Simulation summary

| compound | space group | system | theory | result |
|---|---|---|---|---|
| Rh₂VTa₃ | Fmm2 | - | PET-OMat-S (machine-learned potential) | lowest optical phonon at the zone centre (negative if imaginary) 65.78 cm⁻¹ |
| Mo2SSe2Te | P3m1 | +2% biaxial strain in the (0001) plane | HSE03 | calculated smallest direct gap 0.644 eV |